Simulation summary

Fe6CoPt (space group P4/mmm), neutral Pt vacancy, 32-atom cell, from the pure elements / DFT (PBEsol) / formation energy 2.31 eV
NbSnS4 (space group P2/m, No. 10), neutral Sn-on-S antisite defect (Sn_S) (next to 2 Nb and 1 Sn), 24-atom host supercell, chemical potentials taken from the elemental phases / optB88-vdW / formation energy 0.52 eV
LaBi2O4Cl (space group P4/mmm, No. 123), neutral Cl self-interstitial (Cl_i), 32-atom host supercell, chemical potentials taken from the elemental phases / SevenNet-l3i5 (machine-learned potential) / formation energy 1.58 eV
Zr2CS MAX phase, neutral interstitial H atom (H_i), 32-atom host supercell, chemical potentials taken from the elemental phases / r2SCAN meta-GGA (remark: doubtful: it includes the strain energy of another functional's geometry) / formation energy 1.28 eV